Crystal; Symmetry; Case; Theory; Remark; Result
hydrogen interstitial (H_i) in amorphous In-La oxide with In:La = 5:1; -; -; HISS; "a learned potential made the glass; not checked against measurements"; "standard deviation over sites of the lowest single-hop barrier (charge +1, the proton moves to another O) 0.35 eV; standard deviation over sites of the lowest single-hop barrier (charge -1, H moves among the metals) 0.23 eV"
Ge(100)-(2×1), with one SH and one H on each dimer, and every SH on the same side of the row; -; etch step (*Ge)2(*GeH)Ge(SH) + H2O(g) → (*Ge)2(*GeH)Ge(OH) + H2S(g) (H2O replacing SH), at a site where one Ge atom starts bonded to S at 2.26, Ge at 2.45, Ge at 2.46, Ge at 2.50 Å, 1.28 nm² cell; rev-vdW-DF2//r2SCAN+rVV10; r2SCAN+rVV10 missed its lab check on barriers; "activation barrier (from the adsorbed state) 1.10 eV; transition-state energy (relative to the separated reactants) 0.71 eV; reverse barrier (from the adsorbed products) 0.49 eV"
Ga-Zn-O in the amorphous phase (Ga:Zn at. ratio 2:1); -; "Ga atom (bonded to 5 O; 2.96 Å from the defect) at interstitial H (charge +1; as a hydroxyl; nearest metals Zn at 2.3 Å, Ga at 2.4 Å, Zn at 2.8 Å, Ga at 3.0 Å and Ga at 3.1 Å)"; LAK on r2SCAN geometries; "such values missed their lab check; a learned potential made the glass"; quadrupole coupling C_Q of ⁷¹Ga -11.3 MHz
dissociation of adsorbed CH₂CC into adsorbed CHCC and H on the Al/Ru-terminated RuAl(110) surface; -; -; harmonic transition-state theory on RPBE//rev-vdW-DF2; -; "log10 of the forward rate constant in s⁻¹ (200 °C) 8.0; log10 of the forward rate constant in s⁻¹ (300 °C) 8.9; log10 of the forward rate constant in s⁻¹ (400 °C) 9.4; log10 of the backward rate constant in s⁻¹ (300 °C, per site at unit coverages) 7.4"
wurtzite ZnO; -; Ga at the Zn position complexed with an O-site vacancy (Ga_Zn–V_O), total magnetization (μB): 0 for q = +3, 1 for q = +2, metastable minimum for q = +2; r²SCAN; "one charge is never the lowest (negative U); the pair isn't bound at some charges; from an extrapolated curve; such values missed their lab check"; "relaxation energy (charge +2, from the geometry of charge +3) 0.74 eV; Huang Rhys factor (charge +2, from the geometry of charge +3) 44"
cubic Ta; Im3̄m; migration of the Zn_Ta–V_Ta pair, path: the lowest for long-range travel; RPBE; "a rival form or path lies close; the same calculation in PBEsol missed its lab check"; "lowest principal value of the saddle's elastic dipole less the ground state's orientation average (positive if it expands the crystal) -2.5 eV; middle principal value of the saddle's elastic dipole less the ground state's orientation average (positive if it expands the crystal) 2.0 eV; highest principal value of the saddle's elastic dipole less the ground state's orientation average (positive if it expands the crystal) 2.5 eV"
an O vacancy with added F near the interface of SiO2 on the polar faces of Al0.25Ga0.75N; -; 1.0 Å into the amorphous SiO2 from interface 1, the metal face, (0001), of Al0.25Ga0.75N against SiO2; HSE06; "one site in one model; not checked against measurements"; binding energy (positive if bound) relative to interstitial F 4.1 Å into the amorphous SiO2 (Fermi level at the CBM of Al0.25Ga0.75N) 1.05 eV
arsenic grain-boundary diffusion along the CSL Σ5 (310)[001] symmetric tilt boundary in face-centred cubic rhodium; -; -; RPBE; the same calculation in r2SCAN missed its lab check; "migration barrier of the pair of substitutional As and a vacancy on Rh sites (along [001]) 1.07 eV; migration barrier of the pair of substitutional As and a vacancy on Rh sites (along [1-30]) 1.01 eV"